Calculated properties

Task: estimate the the study of adsorption in HSE06 (starting from r2SCAN's structures) result for the (010) face of Ba2BeP2 in Ibam.
Answer: HSE06 adsorption energy of O 0.03 eV, HSE06 adsorption energy of S -1.48 eV and E_ads(O) − E_ads(S) (HSE06) 1.51 eV

Task: estimate the the study of adsorption in HSE06 (starting from r2SCAN's structures) result for the (0001) face of Nb4GaGeC2 in P-6m2.
Answer: HSE06 adsorption energy of O -2.631 eV

Task: estimate the the study of adsorption in HSE06 (starting from r2SCAN's structures) result for the (10-10) surface of Nb4SiC3 in P63/mmc.
Answer: HSE06 adsorption energy of O -1.107 eV

Task: estimate the the study of adsorption in HSE06 (starting from r2SCAN+rVV10's structures) result for the (11-20) face of HgGaSbTe in R3m.
Answer: HSE06 adsorption energy of O 0.99 eV, HSE06 adsorption energy of S -0.16 eV and E_ads(O) − E_ads(S) (HSE06) 1.15 eV

Task: estimate the the study of adsorption in HSE06 (starting from r2SCAN's structures) result for the (110) surface of MgGeP2 in I-42d.
Answer: HSE06 adsorption energy of O -0.14 eV, HSE06 adsorption energy of S -0.50 eV and E_ads(O) − E_ads(S) (HSE06) 0.36 eV

Q: What does the study of adsorption in HSE06 (starting from r2SCAN's structures) give for the (100) face of Zr2B in I4/m?
A: The HSE06 adsorption energy of O is -3.309 eV.

Q: What does the study of adsorption in HSE06 (starting from r2SCAN's structures) give for the (10-11) face of CaBe2P2 in P-3m1?
A: The HSE06 adsorption energy of O is 0.11 eV, the HSE06 adsorption energy of S is -0.46 eV and the E_ads(O) − E_ads(S) (HSE06) is 0.57 eV.

Task: estimate the the study of adsorption in HSE06 (starting from r2SCAN's structures) result for the (10-10) face of TiCrC2 in P63/mmc.
Answer: HSE06 adsorption energy of O 0.205 eV

Q: What does the study of adsorption in HSE06 (starting from r2SCAN's structures) give for the (001) face of RbC8 in Fddd?
A: The HSE06 adsorption energy of O is 1.809 eV.

Q: What does the study of adsorption in HSE06 (starting from r2SCAN's structures) give for the (210) surface of WNiSi in Pnma?
A: The HSE06 adsorption energy of O is -0.839 eV.

Task: estimate the the study of adsorption in HSE06 (starting from r2SCAN+rVV10's structures) result for the (110) face of rocksalt PbSe.
Answer: HSE06 adsorption energy of O 2.25 eV, HSE06 adsorption energy of S 1.03 eV and E_ads(O) − E_ads(S) (HSE06) 1.22 eV

Q: What does the study of adsorption in HSE06 (starting from r2SCAN+rVV10's structures) give for the (11-20) face of Ag3AsSe3 in R3c?
A: The HSE06 adsorption energy of O is 2.09 eV, the HSE06 adsorption energy of S is 0.71 eV and the E_ads(O) − E_ads(S) (HSE06) is 1.389 eV.